Simulation summary

1. Zr₃NiO (Cmcm), point defect Ge_{Ni}, 1 of 6 replaced: r2SCAN lattice constant a 3.386 Å, lattice constant b 10.97 Å, lattice constant c 8.721 Å, mean distance from the doped site to its 6 nearest neighbours 2.732 Å, change in volume per atom 1.057 %
2. Pb₆S₅ (C2/m): r2SCAN bulk modulus 46 GPa